Computed values

r²SCAN+rVV10 gives Sr2PH (space group P21/c) a shear elastic modulus of 27 GPa and a Young's modulus of elasticity of 65 GPa.
r²SCAN+rVV10 predicts that trigonal PbCa2S3 (space group P-3m1) has a shear elastic modulus of 39 GPa and a Young's modulus of elasticity of 98 GPa.
DFT (r2SCAN) gives tetragonal Pd8Te (space group I4/mmm) a shear elastic modulus of 30 GPa and a Young's modulus of elasticity of 84 GPa.
r²SCAN+U predicts that Ni11V2O16 (space group Cm) has a shear elastic modulus of 82 GPa and a Young's modulus of elasticity of 215 GPa.
DFT (r2SCAN) gives orthorhombic LaGe (space group Cmcm) a shear elastic modulus of 41 GPa and a Young's modulus of elasticity of 102 GPa.
DFT (r2SCAN) gives hexagonal Cu2Mg (space group P63/mmc) a shear elastic modulus of 42 GPa and a Young's modulus of elasticity of 111 GPa. In experiments on Cu2Mg (Fd-3m), the shear modulus is 36 GPa (Voigt average from measured stiffnesses).
DFT (r2SCAN) gives tetragonal ZrSi (space group I41/amd) a shear elastic modulus of 96 GPa and a Young's modulus of elasticity of 238 GPa.
DFT (r2SCAN) gives rhombohedral Cu3YS3 (space group R-3) a shear elastic modulus of 38 GPa and a Young's modulus of elasticity of 100 GPa.
DFT-PBEsol predicts that monoclinic Mo5TaCdY9O32 (space group P2) has a shear elastic modulus of 50 GPa and a Young's modulus of elasticity of 132 GPa.
r²SCAN+rVV10 gives orthorhombic AgSbSe (space group Pnma) a shear elastic modulus of 8 GPa and a Young's modulus of elasticity of 24 GPa.
DFT (r2SCAN) gives orthorhombic CrCl2 (space group Pnnm) a shear elastic modulus of 13 GPa and a Young's modulus of elasticity of 31 GPa.
r²SCAN+rVV10 gives rhombohedral SnAl2GaKP4 (space group R3m) a shear elastic modulus of 38 GPa and a Young's modulus of elasticity of 94 GPa.
DFT (r2SCAN) gives tetragonal Tc8V6Nb17O16 (space group I4/mmm) a shear elastic modulus of 144 GPa and a Young's modulus of elasticity of 365 GPa.
DFT (r2SCAN) gives ScSbSe (space group P4/nmm) a shear elastic modulus of 40 GPa and a Young's modulus of elasticity of 98 GPa.
DFT (r2SCAN) gives cubic NiTiSi (space group F-43m) a shear elastic modulus of 105 GPa and a Young's modulus of elasticity of 261 GPa.
DFT (r2SCAN) predicts that CsRbHfMoN4 (space group P213) has a shear elastic modulus of 28 GPa and a Young's modulus of elasticity of 74 GPa.
DFT (r2SCAN) predicts that orthorhombic Ba2Si5N8 (space group Pmn21) has a shear elastic modulus of 109 GPa and a Young's modulus of elasticity of 270 GPa.
DFT (r2SCAN) predicts that tetragonal Ta2SiO6 (space group P42/mnm) has a shear elastic modulus of 148 GPa and a Young's modulus of elasticity of 379 GPa.
DFT (r2SCAN) gives Au3Al (space group Pm-3m) a shear elastic modulus of 25 GPa and a Young's modulus of elasticity of 71 GPa.
DFT (r2SCAN) gives hexagonal In3Ti5 (space group P63/mcm) a shear elastic modulus of 52 GPa and a Young's modulus of elasticity of 132 GPa.
DFT-PBEsol predicts that Y4AuN3 (space group R-3m) has a shear elastic modulus of 76 GPa and a Young's modulus of elasticity of 192 GPa.
DFT (r2SCAN) predicts that monoclinic Pr2K4Se2S5 (space group P2) has a shear elastic modulus of 18 GPa and a Young's modulus of elasticity of 45 GPa.
DFT (r2SCAN) predicts that orthorhombic NaP3 (space group C2221) has a shear elastic modulus of 6 GPa and a Young's modulus of elasticity of 16 GPa.
DFT (r2SCAN) predicts that hexagonal LiNaB2C2 (space group P-6m2) has a shear elastic modulus of 112 GPa and a Young's modulus of elasticity of 269 GPa.
r²SCAN+rVV10 predicts that orthorhombic SnAg2Te3 (space group Cmc21) has a shear elastic modulus of 12 GPa and a Young's modulus of elasticity of 33 GPa.
r²SCAN+rVV10 predicts that orthorhombic As2Se5 (space group Ama2) has a shear elastic modulus of 7 GPa and a Young's modulus of elasticity of 18 GPa.
DFT (r2SCAN) predicts that trigonal Al3BC (space group P3m1) has a shear elastic modulus of 41 GPa and a Young's modulus of elasticity of 108 GPa.
DFT (r2SCAN) gives hexagonal BeLiSb (space group P63mc) a shear elastic modulus of 51 GPa and a Young's modulus of elasticity of 118 GPa.
r²SCAN+rVV10 predicts that trigonal BeMg2TeSe2 (space group P3m1) has a shear elastic modulus of 21 GPa and a Young's modulus of elasticity of 57 GPa.
DFT (r2SCAN) gives orthorhombic AlS (space group Pnma) a shear elastic modulus of 21 GPa and a Young's modulus of elasticity of 49 GPa.
r²SCAN+rVV10 gives tetragonal BiY4CaSe4 (space group I4/m) a shear elastic modulus of 41 GPa and a Young's modulus of elasticity of 103 GPa.
DFT (r2SCAN) predicts that cubic Al3Sc2Y3O12 (space group Ia-3d) has a shear elastic modulus of 92 GPa and a Young's modulus of elasticity of 234 GPa.